First-principles data

[transition-state theory on rev-vdW-DF2//r2SCAN+rVV10] pristine W(110), MoCl5 adsorbed on a full inhibitor layer of benzoic acid (bound by PhCOOH → C7H5O2* + ½ H2; 2.0 per nm²), less one molecule per cell,, supercell area 1.48 nm², p_gas = 10 Pa (remark: not checked against measurements; with estimated vibrations): log10(equilibrium coverage) of the molecularly adsorbed species at 400 °C, as a fraction of sites and with reactions neglected = 0.0
[transition-state theory on rev-vdW-DF2//r2SCAN+rVV10] bare Cu(111), bis(2,4-dimethylpentadienyl)ruthenium adsorbed on a full inhibitor layer of butanethiol (bound by BuSH → C4H9S* + ½ H2; 6.1 per nm²), less one molecule per cell,, 1.48 nm² cell, gas at 10 Pa (remark: not checked against measurements; with estimated vibrations): log10(equilibrium coverage) of the molecularly adsorbed species at 250 °C, as a fraction of sites and with reactions neglected = -10.8
[transition-state theory on r2SCAN+rVV10] amorphous MoO3 with 4.1 OH per nm² (a model of molybdenum's native oxide), Mo(C6H6)2 adsorbed, 1.46 nm² cell, gas at 10 Pa (remark: not checked against measurements; a structure isn't fully relaxed; one patch of a glass that a learned potential made): log10(equilibrium coverage) of the molecularly adsorbed species at 250 °C, as a fraction of sites and with reactions neglected = 0.0
[transition-state theory on optB88-vdW//r2SCAN+rVV10] amorphous HfO2 with 6.7 OH/nm², tetrakis(dimethylamido)hafnium adsorbed on a full inhibitor layer of (3-aminopropyl)triethoxysilane (bound by APTES + H* → SiC7H18NO2* + C2H6O; 1.7 per nm²), less one molecule per cell,, supercell area 1.19 nm², p_gas = 10 Pa (remark: not checked against measurements; one patch of a glass that a learned potential made; the reference layer relaxed to a lower form; with estimated vibrations): log10(equilibrium coverage) of the molecularly adsorbed species at 250 °C, as a fraction of sites and with reactions neglected = -2.8
[transition-state theory on rev-vdW-DF2//r2SCAN+rVV10] amorphous SiO2 with 4.1 OH/nm², bis(1-dimethylamino-2-propoxo)copper adsorbed on a full inhibitor layer of (dimethylamino)trimethylsilane (bound by SiMe3(NMe2) + H* → SiC3H9* + C2H7N; 2.8 per nm²), supercell area 1.45 nm², p_gas = 10 Pa (remark: not checked against measurements; crowded by its periodic images; one patch of a glass that a learned potential made; the slab has a lower form; with estimated vibrations): log10(equilibrium coverage) of the molecularly adsorbed species at 250 °C, as a fraction of sites and with reactions neglected = -10.1
[transition-state theory on optB88-vdW//r2SCAN+rVV10] bare Ru(0001), tricarbonyl(trimethylenemethane)ruthenium adsorbed on a full inhibitor layer of FC6H4NH2 (bound by FC6H4NH2 → C6H5NF* + ½ H2; 2.5 per nm²), less one molecule per cell,, 1.57 nm² cell, gas at 10 Pa (remark: not checked against measurements; it binds more strongly between the inhibitors; with estimated vibrations): log10(equilibrium coverage) of the molecularly adsorbed species at 250 °C, as a fraction of sites and with reactions neglected = -11.3
[transition-state theory on optB88-vdW//r2SCAN+rVV10] bare TiN(100), tricarbonyl(trimethylenemethane)ruthenium adsorbed on a full inhibitor layer of 2,2,6,6-tetramethyl-3,5-heptanedione (enol) (bound by Hthd → C11H19O2* + ½ H2; 1.7 per nm²), less one molecule per cell,, 1.78 nm² cell, gas at 10 Pa (remark: not checked against measurements; its electronic state is in doubt; with estimated vibrations): log10(equilibrium coverage) of the molecularly adsorbed species at 250 °C, as a fraction of sites and with reactions neglected = -2.5
[transition-state theory on r2SCAN+rVV10] pristine Rh(111), tetrakis(dimethylamido)hafnium adsorbed on a full inhibitor layer of butanethiol (bound by BuSH → C4H9S* + ½ H2; 7.0 per nm²), less one molecule per cell,, supercell area 0.99 nm², p_gas = 10 Pa (remark: not checked against measurements; r2SCAN+rVV10's magnetism here may be an artefact; the reference layer relaxed to a lower form; with estimated vibrations): log10(equilibrium coverage) of the molecularly adsorbed species at 250 °C, as a fraction of sites and with reactions neglected = -10.0
[transition-state theory on r2SCAN+rVV10] amorphous Al2O3 with 7.2 OH/nm², diethylzinc adsorbed on a full inhibitor layer of (dimethylamino)trimethylsilane (bound by SiMe3(NMe2) + H* → SiC3H9* + C2H7N; 2.7 per nm²), supercell area 1.11 nm², p_gas = 10 Pa (remark: not checked against measurements; one patch of a glass that a learned potential made; the slab has a lower form; with estimated vibrations): log10(equilibrium coverage) of the molecularly adsorbed species at 250 °C, as a fraction of sites and with reactions neglected = -6.6
[transition-state theory on rev-vdW-DF2//r2SCAN+rVV10] pristine Mo(110), AlCl3 adsorbed on a full inhibitor layer of butanethiol (bound by BuSH → C4H9S* + ½ H2; 5.9 per nm²), less one molecule per cell,, supercell area 1.54 nm², p_gas = 10 Pa (remark: not checked against measurements; it binds more strongly between the inhibitors; with estimated vibrations): log10(equilibrium coverage) of the molecularly adsorbed species at 250 °C, as a fraction of sites and with reactions neglected = -8.9
[transition-state theory on rev-vdW-DF2//r2SCAN+rVV10] amorphous Si3N4 with 4.3 NH2 and 4.3 NH per nm², MoCl5 adsorbed on a full inhibitor layer of phenol (bound by phenol → C6H5O* + H*; 1.7 per nm²), 1.16 nm² cell, gas at 10 Pa (remark: not checked against measurements; one patch of a glass that a learned potential made; the slab has a lower form; with estimated vibrations): log10(equilibrium coverage) of the molecularly adsorbed species at 400 °C, as a fraction of sites and with reactions neglected = -4.8
[transition-state theory on ωB97M-V//r2SCAN+rVV10] a-TiO2 (4.1 OH/nm²) bearing O-MoOCl3* from O-H* + MoOCl4 → O-MoOCl3* + HCl, H2 adsorbed, supercell area 1.46 nm², p_gas = 10 Pa (remark: not checked against measurements; one patch of a glass that a learned potential made): log10(equilibrium coverage) of the molecularly adsorbed species at 250 °C, as a fraction of sites and with reactions neglected = -7.4